H diffusion along the Σ7 (321)[-111] symmetric tilt grain boundary in bcc Mo
functional: r2SCAN
remark: this method missed its lab check
energy change on segregation from the lowest-energy site in bulk Mo (negative if energetically favourable): -0.80 eV